DFT results

[PBE] rhombohedral lead cadmium fluoride (PbCdF4) [R-3m], gallium on the lead site, dopant: Ga, 25%: mean distance from the doped site to its 8 nearest neighbours = 2.341 Å, change in volume per atom = 0.468 %